DFT (LDA) predicts that tetragonal Sc₂NiPtCu₂Sn₂ in P4̄m2 has a calculated band gap of 0.00 eV.